Computed values

Calculations on the (11-22) face of PbTe (#194) with r2SCAN+rVV10 yield a surface energy σ of 0.40 J m-2. With r2SCAN+U, we obtain for CaCuO2 (#65) a total magnetic moment per atom of 0.00 Bohr magnetons per atom.